Computed values

According to ωB97M-V/SMD//B3LYP-D4, H₂O₂-induced Ti–N bond breaking without O–O dissociation at an oxidized titanium nitride surface in water (cluster model: TiF₃-NH₂) (3 additional explicit water molecules, 1 M etchant, pathway in which the metal first binds the incoming group) (remark: this method missed its lab check; the change with temperature is unreliable; the metal has fewer neighbors than in many solids, so may react far more easily than its film; the metal may hold too few waters; ωB97M-V's barriers on metals are below measured ones) has a Gibbs free energy barrier at 80 °C (largest rise from the reactants or any preceding minimum) of 44.8 kJ mol⁻¹ and a log10 of the pseudo-first-order Eyring rate constant per bond in s⁻¹ at 80 °C and 1 mol/L etchant of 6.2.
At the ωB97M-V/SMD//B3LYP-D4 level, the oxidation of the Si–Ge bond in the SiGe cluster model Si(GeH₃)(OH)₂-GeH₃ by H₂O₂ in aqueous solution (extra explicit H2O: 2, etchant: 1 mol/L, reaction type: multistep oxidation) (remark: this method missed its lab check; the change with temperature is unreliable; a lower path may exist; ωB97M-V's barriers for Ge and SiGe are far above those from measured etch rates) shows a Gibbs free energy barrier at 80 °C (largest rise from the reactants or any preceding minimum) of 111.5 kJ mol⁻¹ and a log10 of the pseudo-first-order Eyring rate constant per bond in s⁻¹ at 80 °C and 1 mol/L etchant of -3.6.
At the ωB97M-V/SMD//B3LYP-D4 level, the aqueous cleavage of the Si-O bond of Si(OH)F2-OH by F⁻ with NH4⁺ (associative route in 1 M pre-associated etchant with 3 extra explicit solvent waters) (remark: this method missed its lab check; the change with temperature is unreliable) shows a Gibbs free energy barrier at 80 °C (largest rise from the reactants or any preceding minimum) of 55.8 kJ mol⁻¹ and a log10 of the per-bond transition state theory rate in s⁻¹ at 80 °C with 1 M preformed etchant complex of 4.6.
According to ωB97M-V/SMD//B3LYP-D4, aqueous-phase H₃PO₄ attack cleaving the B–O linkage of a B(OH)₂-OSi(OH)₃ cluster representing borosilicate glass (explicit solvation by 6 further H2O, 1 mol dm⁻³ etchant, by an associative mechanism) (remark: this method missed its lab check; the change with temperature is unreliable) has a Gibbs free energy barrier at 80 °C (largest rise from the reactants or any preceding minimum) of 66.2 kJ mol⁻¹, a log10 of the pseudo-first-order Eyring rate constant per bond in s⁻¹ at 80 °C and 1 mol/L etchant of 3.1, a Gibbs free energy barrier at 160 °C (largest rise from the reactants or any preceding minimum) of 83.6 kJ mol⁻¹ and a log10 of the pseudo-first-order Eyring rate constant per bond in s⁻¹ at 160 °C and 1 mol/L etchant of 2.9.
According to ωB97M-V/SMD//B3LYP-D4, the aqueous cleavage of the Si-O bond of SiF-O at a corner of the cube Si8O12, whose other corners bear H (a cluster model of SiO2) by F⁻ (explicit solvation by 3 further H2O, 1 mol dm⁻³ etchant, by an associative mechanism) (remark: this method missed its lab check; the change with temperature is unreliable) has a Gibbs free energy barrier at 80 °C (largest rise from the reactants or any preceding minimum) of 77.5 kJ mol⁻¹ and a log10 of the pseudo-first-order Eyring rate constant per bond in s⁻¹ at 80 °C and 1 mol/L etchant of 1.4.
At the ωB97M-V/SMD//B3LYP-D4 level, the oxidation of the In–P bond in the InP cluster model In(OH)₂(H₂O)-PH₂ by H₂O₂ in aqueous solution (1 explicit waters beyond the reactants, c(etchant) = 1 mol/L, multistep oxidation) (remark: this method missed its lab check; the change with temperature is unreliable; probably too high, as this functional overestimates saddles with a long O-O bond; the metal has fewer neighbors than in many solids, so may react far more easily than its film; the metal may hold too few waters; ωB97M-V's barriers on metals are below measured ones) shows a Gibbs free energy barrier at 80 °C (largest rise from the reactants or any preceding minimum) of 129.5 kJ mol⁻¹ and a log10 of the pseudo-first-order Eyring rate constant per bond in s⁻¹ at 80 °C and 1 mol/L etchant of -6.3.
At the ωB97M-V/SMD//B3LYP-D4 level, the H₃PO₄-aided attack of water that breaks the Ge–Ge bond of the Ge cluster model Ge(OH)₃-GeH₃ in the aqueous phase (explicit solvation by 3 further H2O, 1 mol dm⁻³ etchant, by an associative mechanism) (remark: this method missed its lab check; the change with temperature is unreliable; ωB97M-V's barriers for Ge and SiGe are far above those from measured etch rates) shows a Gibbs free energy barrier at 80 °C (largest rise from the reactants or any preceding minimum) of 174.6 kJ mol⁻¹, a log10 of the pseudo-first-order Eyring rate constant per bond in s⁻¹ at 80 °C and 1 mol/L etchant of -13.0, a Gibbs free energy barrier at 160 °C (largest rise from the reactants or any preceding minimum) of 192.8 kJ mol⁻¹ and a log10 of the pseudo-first-order Eyring rate constant per bond in s⁻¹ at 160 °C and 1 mol/L etchant of -10.3.
According to ωB97M-V/SMD//B3LYP-D4, the aqueous cleavage of the Si-O bond of SiF-O at a corner of the prism Si6O9, on the edge between its two triangles, whose other corners bear H (a cluster model of SiO2) by water (helped by H3PO4) (explicit solvation by 3 further H2O, 1 mol dm⁻³ etchant, by an associative mechanism) (remark: this method missed its lab check; the change with temperature is unreliable) has a Gibbs free energy barrier at 80 °C (largest rise from the reactants or any preceding minimum) of 83.4 kJ mol⁻¹, a log10 of the pseudo-first-order Eyring rate constant per bond in s⁻¹ at 80 °C and 1 mol/L etchant of 0.5, a Gibbs free energy barrier at 160 °C (largest rise from the reactants or any preceding minimum) of 100.7 kJ mol⁻¹ and a log10 of the pseudo-first-order Eyring rate constant per bond in s⁻¹ at 160 °C and 1 mol/L etchant of 0.8.